{"formula": "hydroxylated monoclinic ZrO2(-111) surface (4.5 bridging OH/nm²)", "case": "surface O atom (bonded to H and Zr; accepting an H bond from O; 0.4 Å above the adsorbate-free surface's top heavy atom) beside intact adsorbed acetic acid, θ = 0.75 nm⁻²", "xc": "HSE06 ΔSCF on r2SCAN+rVV10 geometries", "remark": "its lab check passed, but had no case like this; at best metastable, as a reacted form is lower; a bond of the surface opens", "O 1s XPS binding energy referred to the vacuum level of the surface before adsorption and calibrated to a single measured peak [eV]": 536.37, "O 1s CLS relative to the substrate component [eV]": 1.74}
{"formula": "amorphous 5:1:3 indium-gallium-zinc oxide", "case": "O atom (bonded to 2 In, 1 Ga and 1 Zn; 3.09 Å from the defect) at an O vacancy (charge 0; the missing O was bonded to 3 In and 1 Ga; nearest metals In at 2.0 Å, In at 2.1 Å, In at 2.3 Å, Ga at 2.6 Å and In at 3.5 Å)", "xc": "r2SCAN", "remark": "not checked against measurements; a learned potential made the glass; it may ionize in a larger cell; with the core hole its sign may differ", "ΔE_B(O 1s, initial state) with respect to the pristine-film O average [eV]": -0.03, "O 1s binding energy shift in the initial-state approximation, relative to the same atom without the defect [eV]": -0.07}
{"formula": "isolated Ru adatom on one Ni layer pseudomorphic with Cu(111)", "xc": "transition-state theory on r2SCAN+rVV10 with PBEsol's prefactor", "remark": "not checked against measurements; the added element's arrangement is assumed; only a scale, as the barrier is under 3 kT", "Γ_hop per path in the easiest direction at 250 °C [s⁻¹]": 2.7e+11, "Γ_hop per path in the easiest direction at 400 °C [s⁻¹]": 4.6e+11}
{"formula": "clean (10-10) surface of GaN following HF adsorption to a coverage of 3.0 molecules/nm²", "case": "A = 0.99 nm² per surface cell", "xc": "r2SCAN+rVV10", "Bader charge state (average net charge) of newly added H attached to 1 N [e]": 0.41, "average H–N bond length of added H bonded to 1 N [Å]": 1.023}
{"formula": "F adsorbed at 15.9 nm⁻² on Ru(0001) bearing a 0.25 ML (2×2) adlayer of hcp-site O", "case": "A = 1.01 nm² per surface cell", "xc": "rev-vdW-DF2//r2SCAN+rVV10", "remark": "a rebuilt layer, which a real surface needn't reach; r2SCAN+rVV10 missed its lab check on level shifts", "work function (WF) [eV]": 7.65, "work function change relative to the unmodified surface [eV]": 2.21}
{"formula": "the reaction CH3NH* → CH3N* + H* on Si-terminated CoSi2(111)", "xc": "harmonic transition-state theory on RPBE//rev-vdW-DF2", "decadic logarithm of the forward rate coefficient in s⁻¹ at 200 °C": -0.7, "decadic logarithm of the forward rate coefficient in s⁻¹ at 300 °C": 1.8, "decadic logarithm of the forward rate coefficient in s⁻¹ at 400 °C": 3.6, "lg(k_rev/s⁻¹) at 300 °C, site-normalised, unit coverages": 6.0}
{"formula": "gaseous SnH2Ph", "case": "name: dihydrido(phenyl)tin", "xc": "r2SCAN-D4//ωB97X-D3(BJ)", "remark": "not checked against measurements", "vertical IE [eV]": 7.47, "adiabatic ionization energy (AIE) [eV]": 6.81, "vertical EA [eV]": 1.36, "electron affinity E(optimized neutral) − E(optimized anion) [eV]": 1.95, "vertical detachment energy of the anion [eV]": 2.40}
{"formula": "amorphous SiO2 with a surface OH density of 4.1 nm⁻²", "case": "N atom (in C8H18MoN2; bonded to C and Mo; one of 2 alike) of the adsorbed product of the step O-H* + O-Mo(NtBu)2(NMe2)* → (O)2Mo(NtBu)2* + HNMe2 (earlier: Mo(NtBu)2(NMe2)2 binds at O-H and loses NMe2 as HNMe2), θ = 0.69 nm⁻²", "xc": "r2SCAN ΔSCF on r2SCAN+rVV10 geometries", "remark": "its lab check passed, but had no case like this; one small patch, and a learned potential made the glass; the surface is metastable, as it has a lower form; the product may have lower forms", "N 1s XPS binding energy referred to the vacuum level of the surface before adsorption and calibrated to a single measured peak [eV]": 403.18}